Calculated properties

Formula, Space group, Functional, Result
lithium lanthanum aluminum hydride (Li2LaAlH8), P-1, DFT (r2SCAN), mean Bader basin volume (Li) 3.5 Å³; mean Bader basin volume (La) 20.6 Å³; mean Bader basin volume (Al) 4.4 Å³; mean Bader basin volume (H) 10.5 Å³
Ca4SmO10B3, Cm, DFT (r2SCAN), mean Bader basin volume (Ca) 11.8 Å³; mean Bader basin volume (Sm) 15.6 Å³; mean Bader basin volume (B) 1.6 Å³; mean Bader basin volume (O) 15.9 Å³
sodium yttrium copper antimonide (NaYCu2Sb2), P-3m1, DFT (r2SCAN), mean Bader basin volume (Na) 10.2 Å³; mean Bader basin volume (Y) 16.0 Å³; mean Bader basin volume (Cu) 19.0 Å³; mean Bader basin volume (Sb) 37.0 Å³
intermetallic Ca4MgZnGa2, R-3m, DFT (r2SCAN), mean Bader basin volume (Ca) 15.6 Å³; mean Bader basin volume (Mg) 24.1 Å³; mean Bader basin volume (Zn) 32.7 Å³; mean Bader basin volume (Ga) 42.2 Å³